Calculated properties

At the PBEsol level, In<sub>3</sub>P<sub>2</sub>As (I-4m2, #119) shows a θ<sub>D</sub>^el of 273.3 K.